Simulation summary

We ran GGA-PBE on cubic SnBaO3 and found that its elastic Debye temperature θ_D is 483.9 K. In experiments on it, the Debye temperature is 497 K (cubic, single crystal, calorimetric, undoped, flux-grown, specific heat).
When a nanosheet of BiAgCl4 (on the lattice of NaBiCl4) is calculated with GGA-PBE, the ionization potential (IP) is 5.98 eV.